Computed values

At the DFT (r2SCAN) level, B2 CoGa [Pm-3m] shows a G of 92.7 GPa and a modulus of elasticity in tension of 238 GPa.
At the DFT (r2SCAN) level, Rh2Sc3Si3 [Cmcm] shows a volume per atom of 16.7 A^3/atom.